Simulation summary

When the band of the Si-O stretch of O bonded to Si and Zn (one mode per cell) at the reacting site after the step O-SiMe3* + ZnEt2 → O-ZnEt* + SiMe3Et (earlier: SiMe3(NMe2) binds at O-H and loses NMe2 as HNMe2) on α-cristobalite SiO2(101) with 4.9 single silanols per nm² (1.6 nm² cell) is calculated with GGA-PBEsol (remark: not checked against measurements; the product may have lower forms), the integrated IR absorption intensity per cell, polarised along the surface normal is 170 km/mol.

When an intermediate minimum on the potential energy surface for the gas-phase ligand exchange MoO₂F₂ + TiCl₄ → MoO₂ClF + TiCl₃F (singlet, with both the old and the new bonds) is calculated with ωB97X-D3(BJ), the r_Mo–F (bond cleaved in the reaction) is 2.05 Å, the Mayer bond index of the Mo-F bond that the reaction cleaves is 0.35, the r_Ti–Cl (bond cleaved in the reaction) is 2.39 Å, the Mayer bond index of the Ti-Cl bond that the reaction cleaves is 0.64, the distance between the Mo and Cl atoms that become bonded in the reaction is 2.50 Å and the Mo–Cl Mayer BO (bond made in the reaction) is 0.55.

We ran transition-state theory with Eckart tunneling on CCSD(T)//ωB97X-D3(BJ) on the bimolecular gas-phase addition step Si₂H₆ + VOCl₃ → V(SiH₃O)(SiH₃)Cl₃ (remark: not checked against measurements; may be far slower at low pressure; its basis overbinds saddles with such heavy atoms, so the barrier is probably too low) and found that its log10(k∞/cm³ molecule⁻¹ s⁻¹) at 100 °C is -32.3, its log10(k∞/cm³ molecule⁻¹ s⁻¹) at 200 °C is -28.6, its log10(k∞/cm³ molecule⁻¹ s⁻¹) at 300 °C is -26.2 and its log10(k∞/cm³ molecule⁻¹ s⁻¹) at 400 °C is -24.5.

When a Rh dopant on a Ti site (RhTi) in Al₃Ti (I4/mmm) (rich limits set by the pure elements or spontaneous vacancies, ignoring other compounds) is calculated with RPBE on r2SCAN geometries (remark: not checked against measurements), the solution energy of Rh under Ti-rich conditions, relative to bulk Rh is -0.17 eV and the solution energy of Rh under Al-rich conditions, relative to bulk Rh is -1.72 eV.